First-principles data

Compound	Symmetry	Theory	Result
Hf2IrGe	P21/m	r²SCAN	nearest-neighbour bond length d(Ir–Ge) 2.63 Å; nearest-neighbour bond length d(Hf–Ir) 2.70 Å
MgIn2F8	C2/m	r²SCAN	electron occupation of the 5s subshell per indium atom 0.4; In 5s-band center vs. VBM (occupied states) -4.39 eV; electron occupation of the 5p subshell per indium atom 0.5; In 5p-band center vs. VBM (occupied states) -2.75 eV; electron occupation of the 2p subshell per fluorine atom 5.7; F 2p-band center vs. VBM (occupied states) -1.60 eV